Calculated properties

compound, symmetry, system, method, calculated band gap [eV]
In6 S2 Se3 Te1, No. 8, "2D slab, 1L", HISS, 2.59